First-principles data

Within DFT-r2SCAN, cubic Mg$_{6}$MnS$_{8}$ (magnesium manganese sulfide) (space group Fm$\bar{3}$m, No. 225) is found to have an average self-force constant of Mg of 81 N/m, an average self-force constant of Mn of 193 N/m and an average self-force constant of S of 116 N/m.

cubic CaY$_{2}$O$_{4}$ (calcium yttrium oxide) (space group Fd$\bar{3}$m, No. 227) (T = 600 K) was studied in DFT-r2SCAN, where its cubic anharmonic force as a percentage of the harmonic force at classical thermal displacements equals 22, its percentage contribution of four-phonon processes to the scattering of heat-carrying phonons equals 7 and its off-diagonal contribution to lattice thermal conductivity in percent equals 7.

Cu2CdSiSe4 (space group I-42m) was studied in DFT-r2SCAN (remark: without LO-TO splitting), where its highest Γ-point phonon frequency equals 406 cm-1.

orthorhombic ZnAlVO$_{4}$ (zinc aluminum vanadium oxide) (space group Imma, No. 74) was studied in r²SCAN+U, where its Zn phonon band center equals 191 cm-1, its Al phonon band center equals 406 cm-1, its V phonon band center equals 315 cm-1 and its O phonon band center equals 488 cm-1.

Within r²SCAN+SOC, triclinic Ba$_{4}$ZrN$_{4}$ (barium zirconium nitride) (space group P$\bar{1}$, No. 2) (remark: The undoped crystal's own electrons and holes change the coefficient by 10 μV/K or more up to 10¹⁸ per cm³ at 900 K, and the second set's often at heavier doping and lower temperature too. Those values hang on the gap, and on giving electrons and holes the same relaxation time. r2SCAN usually makes a gap too narrow. HSE06 gives these bands a gap of 1.84 eV) is found to have a number density of carriers of each sign without doping at 600 K of 4.7e+14 cm^-3 and a number density of carriers of each sign without doping at 900 K of 7.5e+16 cm^-3.

perovskite YCrO$_{3}$ (T = 300 K) was studied in r²SCAN+U, where its cutoff frequency for 50% of the phonon heat transport in 100 nm grains equals 97 cm-1 and its cutoff frequency for 90% of the phonon heat transport in 100 nm grains equals 294 cm-1.

Within r²SCAN+rVV10, monoclinic AgCdGaTe$_{3}$ (silver cadmium gallium telluride) (space group Cm, No. 8) is found to have an arithmetic mean of the phonon frequencies of 110 cm-1, a Debye characteristic temperature from the first moment of the phonon spectrum of 212 K, a largest frequency gap in the phonon band structure of 8 cm-1, a ZPE of 20.5 meV atom⁻¹ and an isochoric specific heat capacity (298 K) of 0.216 J g⁻¹ K⁻¹.

cubic HoHO (space group F$\bar{4}$3m, No. 216) was studied in DFT-r2SCAN, where its high-frequency relative permittivity equals 4.43, its ionic dielectric constant ε$_{ion}$ equals 10.2, its refractive index equals 2.10, its birefringence Δn equals 0.000, its R (below E$_{g}$) equals 0.126 and its electronic dipole polarizability equals 4.56 Å³ per formula unit.

tetragonal Sr$_{5}$Co$_{2}$N$_{4}$ (strontium cobalt nitride) (space group P4/ncc, No. 130) was studied in DFT-r2SCAN, where its average self-force constant of Sr equals 95 N/m, its average self-force constant of Co equals 225 N/m and its average self-force constant of N equals 150 N/m.

Within DFT-r2SCAN, monoclinic K$_{2}$Pt(NO$_{2}$)$_{4}$Br$_{2}$ (space group P2$_{1}$/c, No. 14) is found to have a r.m.s. amplitude of vibration of nitrogen parallel to the a axis at 298 K of 0.135 Å, an rms displacement of N along the b axis at 298 K of 0.135 Å, a root-mean-square displacement of nitrogen along the c axis at 298 K of 0.132 Å, a r.m.s. amplitude of vibration of bromine parallel to the a axis at 298 K of 0.124 Å, an rms displacement of Br along the b axis at 298 K of 0.147 Å and a root-mean-square displacement of bromine along the c axis at 298 K of 0.148 Å.

monoclinic Zn$_{2}$MnO$_{3}$ (zinc manganese oxide) (space group Cc, No. 9) (T = 300 K) was studied in r²SCAN+U, where its lattice thermal conductivity κ$_{L}$ of an individual 100 nm crystallite along the a axis equals 14 W/(m K), its intragranular κ$_{lat}$ along the b axis (grain size 100 nm) equals 14 W/(m K) and its c-axis lattice thermal conductivity of a single 100 nm grain equals 15 W/(m K).

rhombohedral BiNiO$_{3}$ (bismuth nickel oxide) (space group R3, No. 146) was studied in DFT-HSE06, where its high-frequency relative permittivity equals 6.31, its refractive index equals 2.51, its birefringence Δn equals 0.066, its R (below E$_{g}$) equals 0.185 and its electronic dipole polarizability equals 9.39 Å³ per formula unit.

Within r²SCAN+rVV10, trigonal WMoS$_{4}$ (tungsten molybdenum sulfide) (space group P$\bar{3}$m1, No. 164) (remark: without LO-TO splitting) is found to have a highest Γ-point phonon frequency of 473 cm-1.

ScPtP (space group Pnma) was studied in DFT-r2SCAN, where its pressure dependence ∂ν$_{i}$/∂P of the highest-frequency vibration equals 3.9 cm-1/GPa, its Grüneisen parameter γ$_{i}$ of the highest-wavenumber mode equals 1.49 and its K equals 146 GPa.

Within r²SCAN+rVV10, orthorhombic CdZn$_{4}$Te$_{4}$Se (space group Imm2, No. 44) is found to have a phonon cutoff frequency of 226 cm-1, a zone-center wavenumber ν$_{LO}$ of the highest longitudinal mode of 226 cm-1, an arithmetic mean of the phonon frequencies of 128 cm-1, a Debye characteristic temperature from the first moment of the phonon spectrum of 245 K, a largest frequency gap in the phonon band structure of 0 cm-1 and a ZPE of 23.8 meV atom⁻¹.

Within r²SCAN and HSE06, triclinic Sr$_{2}$Cu(SeO$_{3}$)$_{3}$ (space group P$\bar{1}$, No. 2) is found to have a max. polar LO freq. of 841 cm-1.